Computed values

- Pb₂TiSnO₆ [Fm3̄m]: DFT (PBE) electron band mass 0.30 m_e